Computed values

r2SCAN with independent particles and HSE06's gap, at 546 nm run on calcium diazide in #68, gap: HSE06, wavelength: 546, thickness: 500 finished: refractive index at 546 nm, if that lies below the direct gap = 1.97, birefringence at 546 nm, if that lies below the direct gap = 1.019